Calculated properties

Compound & Symmetry & Case & Theory & Remark & Result \\
\hline
Sc$_{2}$SbTe(11$\bar{2}$0) surface & R$\bar{3}$m & 6.2 Å film & HSE06 & doubtful: it includes the strain energy of another functional's geometry & surface energy 0.9 J/m² \\
Ca$_{2}$BN$_{2}$F(001) surface & Pnma & 9.9 Å film & r2SCAN+D4 & - & surface energy 1.0 J/m² \\
Fe$_{3}$As & Pm$\bar{3}$n & silicon replacing arsenic ($\mathrm{Si_{As}}$), 1 in 8 & PBEsol & - & lattice constant a 4.527 Å; mean distance from the doped site to its 12 nearest neighbours 2.494 Å; change in volume per atom -0.857 % \\
cubic Laves phase TiCr$_{2}$ & - & beryllium replacing chromium ($\mathrm{Be_{Cr}}$), 1 in 16 & r2SCAN+rVV10 & - & density of states within about 0.4 eV of the Fermi level 0.765 states/eV per atom \\